According to DFT-r2SCAN, LaZnNTe (Pna21) has a theoretical band gap of 1.58 eV. According to r²SCAN+rVV10, trigonal Cr<sub>3</sub>SCl<sub>7</sub> (P3m1) has a theoretical band gap of 2.03 eV.